DFT (r2SCAN) gives rhombohedral TiSi<sub>6</sub>C<sub>7</sub> [R3m] an electron band mass of 1.00 mₑ. DFT (PBEsol) predicts that tetragonal barium lithium orthosilicate (Li<sub>2</sub>BaSiO<sub>4</sub>) [I-42m] has an electron band mass of 0.49 mₑ.